Calculated properties

1. Ru2Ag3As5 (Cmc21): r2SCAN+rVV10 volume 17.3 Å³/atom